First-principles data

Compound, Symmetry, System, Functional, Remark, Formation energy per atom [eV per atom], experiment
CSn4, I4_1/amd, -, DFT-HSE06, -, 0.71, -
sodium hydrogen selenide (NaHSe), P2_1/m, -, DFT-PBEsol, -, -0.58, "NaHSe (II, R-3m): formation enthalpy = -116.3 kJ/mol"
In3GaAl3As7, R3m, -, DFT-HSE06, -, -0.47, -
PdAuSn6, R-3, -, SevenNet-0 (machine-learned potential), -, -0.21, -
Hf3CN2, C2/m, C2/m order with 50% unlike pairs, TPSS, doubtful: it includes the strain energy of another functional's geometry, -1.66, -
Sc2Sb4O8BrCl, I4/mmm, -, rSCAN, -, -2.18, -
Ca3Cu2Zn2P4, P-3m1, -, vdW-DF2, -, -0.86, -
Pt4Se7Te, P3m1, -, MACE-MPA-0 (machine-learned potential), doubtful: it includes the strain energy of another functional's geometry, -0.36, -
Pd2Sb, Cmc21, -, DFT-PBEsol, -, -0.46, -
TlMnOSe, P4/nmm, -, r2SCAN+rVV10, doubtful: it includes the strain energy of another functional's geometry, -0.81, -
Sr3Al2SnGe, Imm2, -, DFT-PBEsol, -, -0.52, -
Sc2MnNiO6, P2_1/c, -, DFT-r2SCAN, -, -2.81, -
Zr4VC4, I4/m, -, DFT-r2SCAN, -, -0.85, -
CsHg, P-1, -, DFT-PBEsol, -, -0.22, -
Nb2WSiGe5, C2, -, DFT-r2SCAN, -, -0.19, -
Co2Ni2GeSi, P4mm, -, TM, doubtful, -0.33, -
C4H3BrN2, P21/c, -, PBEsol+D3(BJ), doubtful: it includes the strain energy of another functional's geometry, 0.01, -
Cs2KCrBrCl5, I4mm, -, DFT-HSE06, doubtful: it includes the strain energy of another functional's geometry, -1.83, -
Hf5Ir, C2/m, -, DFT-r2SCAN, -, -0.32, -
Ir3Ge4, R-3m, -, MACE-MPA-0 (machine-learned potential), -, -0.24, -
TaNbWRu3, P4mm, -, DFT-r2SCAN, -, -0.13, -
Cr2TaMoC4, Pmm2, -, DFT-HSE06, doubtful: it includes the strain energy of another functional's geometry, 0.24, -
GaAlBSb3, Cm, -, PET-OMAD-S (machine-learned potential), -, 0.12, -
ScTiCu4Ga2, P4/mmm, -, DFT (LDA), -, -0.14, -
Ba2CdBi2, Cmc2_1, -, SOGGA11, doubtful: it includes the strain energy of another functional's geometry, -0.88, -
Mn2FeGa, F-43m, -, DFT-PBEsol, doubtful, -0.11, -
HfTi5C4, P3m1, -, rev-vdW-DF2, doubtful: it includes the strain energy of another functional's geometry, -0.79, -
LaCoPbN, P4/nmm, -, DFT-PBEsol, -, -0.37, -
RhCu6, R-3m, -, DFT (LDA), -, 0.05, -
rhombohedral Lu6MoO12, -, -, DFT-PBEsol, -, -3.34, -
V4Re5, I4/mmm, -, PET-OMat-S (machine-learned potential), -, -0.26, -
CuAgC8N6, Cm, -, DFT (LDA), doubtful: it includes the strain energy of another functional's geometry, 0.54, -